r²SCAN-D4//PBE0-D3(BJ) predicts that the gas-phase reaction Al(CH3CH(CH2)CH3)2(acac) → Al(CH3C(O)CHC(CH2)O)(CH3CH(CH2)CH3) + CH3CH(CH3)CH3 (acac: acetylacetonate) (remark: not checked against measurements) has a reaction enthalpy at 298 K of 100.0 kJ/mol. optB88-vdW//PBE0-D3(BJ) gives the gas-phase reaction Zn(C2H5)I → ZnHI + C2H4 (remark: not checked against measurements) a reaction enthalpy at 298 K of 101.3 kJ/mol. PBE0-D3(BJ) predicts that the gas-phase reaction Cu(dmap) + H2O → Cu(OH) + Hdmap (dmap: 1-dimethylamino-2-propoxo) (remark: not checked against measurements) has a reaction enthalpy at 298 K of 44.4 kJ/mol and a reaction entropy at 298 K and 1 bar of 27 J/(mol K). ωB97M(2)//PBE0-D3(BJ) predicts that the gas-phase reaction GaMe3 + HF → GaMe2F + CH4 has a reaction enthalpy at 298 K of -125.5 kJ/mol. PW6B95-D3(BJ)//ωB97X-D3(BJ) predicts that the bimolecular gas-phase exchange Co(CH<sub>2</sub>CHCH<sub>2</sub>)(CO)<sub>3</sub> + SiH<sub>2</sub>Cl<sub>2</sub> → CoCl(CO)<sub>3</sub> + SiH<sub>2</sub>ClCH<sub>2</sub>CHCH<sub>2</sub> (remark: not checked against measurements) has a reaction enthalpy at 298 K of 11.6 kJ/mol. rev-vdW-DF2//PBE0-D3(BJ) gives the gas-phase reaction Al(CH3CH(CH2)CH3)2Cp → AlH(CH3CH(CH2)CH3)Cp + CH3C(CH2)CH3 (remark: the same calculation in ωB97M-V missed its lab check) a reaction enthalpy at 298 K of 91.9 kJ/mol. r²SCAN-D4//ωB97X-D3(BJ) predicts that the gas-phase ligand exchange WH2Cp2 + AlCl3 → WH2CpCl + AlCpCl2 (remark: not checked against measurements) has a reaction enthalpy at 298 K of 159.1 kJ/mol. optB88-vdW//PBE0-D3(BJ) predicts that the gas-phase reaction Al(Me-amd)(C2H5)2 → Al(Me-amd)(C2H5) + C2H5 (Me-amd: N,N'-dimethylacetamidinate) (remark: not checked against measurements) has a reaction enthalpy at 298 K of 311.3 kJ/mol. ωB97M-V//PBE0-D3(BJ) predicts that the gas-phase reaction Zn(NiPr2)2 → Zn(NHiPr)(NiPr2) + propene (remark: not checked against measurements) has a reaction enthalpy at 298 K of 77.0 kJ/mol, a Gibbs energy of reaction at 298 K and 1 bar of 18 kJ/mol, a Gibbs energy of reaction at 500 K and 1 bar of -24 kJ/mol and a Gibbs energy of reaction at 700 K and 1 bar of -66 kJ/mol. CCSD(T)//PBE0-D3(BJ) gives the gas-phase reaction Ga(iPr-amd) + H2O → Ga(OH) + HiPr-amd (iPr-amd: N,N'-diisopropylacetamidinato) (remark: not checked against measurements) a reaction enthalpy at 298 K of -1.9 kJ/mol. CCSD(T)//ωB97X-D3(BJ) predicts that the gas-phase abstraction CoCl2 + CH3 → CoCl + CH3Cl (remark: the same calculation in ωB97M-V missed its lab check on transition metals' reaction enthalpies; a large T1 diagnostic) has a reaction enthalpy at 298 K of 71.3 kJ/mol. PBE0-D3(BJ) gives the gas-phase reaction IrHCl2 → IrCl + HCl (remark: not checked against measurements; spin-orbit coupling is treated only roughly) a reaction enthalpy at 298 K of 247.4 kJ/mol and a reaction entropy at 298 K and 1 bar of 123 J/(mol K). PW6B95-D3(BJ)//ωB97X-D3(BJ) gives the gas-phase reaction HCl + cyclo[OSiH2OSiH2] → HOSiH2OSiH2Cl (second reactant: a molecular model of a siloxane ring of two Si; surface modeled: silica) (remark: not checked against measurements) a reaction enthalpy at 298 K of -115.1 kJ/mol. RPBE//PBE0-D3(BJ) gives the gas-phase reaction HfCl3 → HfCl2 + Cl (remark: not checked against measurements) a reaction enthalpy at 298 K of 482.5 kJ/mol. ωB97M-V//ωB97X-D3(BJ) (ωB97X-V for some structures) predicts that the gas-phase reaction Ru(C2H5)Cp(CO)2 + SiH(NH2)3 → RuH(C2H5)(CO)2 + Si(NH2)3(cyclo[CHCHCHCHCH]) (second reactant: a molecular model of a hydride on nitride; surface modeled: silicon nitride) (remark: not checked against measurements) has a reaction enthalpy at 298 K of 164.0 kJ/mol, a Gibbs energy of reaction at 100 °C and 1 bar of 153.5 kJ/mol, a Gibbs energy of reaction at 200 °C and 1 bar of 150.7 kJ/mol, a Gibbs energy of reaction at 300 °C and 1 bar of 147.7 kJ/mol and a Gibbs energy of reaction at 400 °C and 1 bar of 144.8 kJ/mol. r²SCAN-D4//PBE0-D3(BJ) gives the gas-phase reaction La(OiPr)3 + NH3 → La(NH2)(OiPr)2 + iPrOH (remark: not checked against measurements) a reaction enthalpy at 298 K of 91.6 kJ/mol. ωB97M(2)//PBE0-D3(BJ) predicts that the gas-phase reaction Hf(MeCp)2Me(OMe) + HF → Hf(MeCp)2MeF + MeOH (remark: not checked against measurements) has a reaction enthalpy at 298 K of -46.8 kJ/mol. r²SCAN+rVV10//PBE0-D3(BJ) gives the gas-phase reaction Pt(CH3)2(cod) → Pt(cyclo[CH2CH2CHCHCH2CHCHCH])(CH3) + CH4 (cod: 1,5-cyclooctadiene) (remark: not checked against measurements) a reaction enthalpy at 298 K of 107.0 kJ/mol. CCSD(T)//ωB97X-D3(BJ) predicts that the Rh(CO)<sub>4</sub> + CH<sub>4</sub> abstraction channel of the gas-phase RhH(CO)<sub>4</sub> + CH<sub>3</sub> reaction (remark: the same calculation in ωB97M-V missed its lab check on transition metals' reaction enthalpies) has a reaction enthalpy at 298 K of -143.6 kJ/mol. RPBE//PBE0-D3(BJ) predicts that the gas-phase reaction Al(N(CH3)2)2(iPr-amd) → AlH(N(CH3)2)(iPr-amd) + CH3NCH2 (iPr-amd: N,N'-diisopropylacetamidinate) (remark: not checked against measurements) has a reaction enthalpy at 298 K of 111.4 kJ/mol. r²SCAN-D4//ωB97X-D3(BJ) predicts that the gas-phase protolysis WCl5 + CH3CH(CH3)OH → W(CH3CH(CH3)O)Cl4 + HCl (remark: the same calculation in ωB97M-V missed its lab check on transition metals' reaction enthalpies; strong spin-orbit coupling is left out) has a reaction enthalpy at 298 K of -52.3 kJ/mol. PBE0-D3(BJ) gives the gas-phase reaction GeMe3(NHiPr) → GeMe3(NH2) + propene (remark: not checked against measurements) a reaction enthalpy at 298 K of 74.4 kJ/mol and a reaction entropy at 298 K and 1 bar of 181 J/(mol K). PW6B95-D3(BJ)//ωB97X-D3(BJ) gives the gas-phase reaction Si(CH3)3(OCH3) + Si(NH2)(OSiH3)3 → Si(CH3)3(NHSi(OSiH3)3) + CH3OH (second reactant: a molecular model of an amino group on oxide; surface modeled: silicon oxynitride) (remark: not checked against measurements) a reaction enthalpy at 298 K of 26.5 kJ/mol. ωB97M-V//PBE0-D3(BJ) predicts that the gas-phase reaction Ir(EtCp)(chd) → Ir(chd) + EtCp (chd: 1,3-cyclohexadiene) (remark: not checked against measurements) has a reaction enthalpy at 298 K of 532.2 kJ/mol.